Simulation summary

crystal; space group; method; remark; magnetic moment [μB/atom]
palladium boride (PdB); P1; r2SCAN; -; 0.0
praseodymium ruthenium oxide (Pr2RuO5); P4/n; r2SCAN; 4f moments left out; 0.0
Bi2Ru2SiSr; P1; r2SCAN; the magnetic order is undecided; 0.0
neodymium nickel platinum oxide (Nd2NiPtO6); P21/c; r2SCAN; 4f moments left out; 0.0
GeO7Ta2; P21/c; r²SCAN+rVV10; -; 0.0
TiMoPt2; P21/m; r2SCAN; -; 0.0
intermetallic HfNb2Fe6Sn3; Immm; r2SCAN; -; 0.0
manganese oxide (MnO); P-6m2; r²SCAN+U; -; 0.0
silver niobium oxide (Ag2NbO3); P4/mmm; r2SCAN; -; 0.0
Sc2CHF; R-3m; r²SCAN+rVV10; -; 0.0
potassium rhodium oxide (K3RhO2); Pnma; r2SCAN; -; 0.0
ZnNiSb2S5; P3m1; r²SCAN+rVV10; -; 0.0
MnCuSn; F-43m; r2SCAN; -; 1.4
As3Hf2Si; P-4m2; r2SCAN; -; 0.0
sodium cadmium oxide (Na4CdO3); I-4m2; r²SCAN+rVV10; -; 0.0
Sc2Hf2Fe5Co3; P-6m2; r2SCAN; -; 1.1
Bi3SbTe6; R3m; r²SCAN+rVV10; -; 0.0
barium chromium telluride (BaCr2Te4); Pnma; r2SCAN; -; 0.0
Mn2(NH3)(NH2)N; P-1; r²SCAN+rVV10; -; 0.0
lead titanium oxide (PbTiO4); Cmmm; r²SCAN+rVV10; -; 0.0
Al2B2Ga2Mn4Mo2Zn3; Cmmm; r2SCAN; the magnetic order is undecided; 0.0
zinc tungsten oxide (Zn2WO5); P-1; r²SCAN+rVV10; -; 0.0
CuO3Si; P4/m; r²SCAN+U+rVV10; -; 0.0
Cs4Bi3O2F15; Pmm2; r2SCAN; -; 0.0